MACE-MPA-0 (machine-learned potential) predicts that an Al_Sn center (site 2 of 3) in Sn3GeSi6 (space group R3m, no. 160) (1 in 12) has a substitution energy E_sub of -0.1 eV.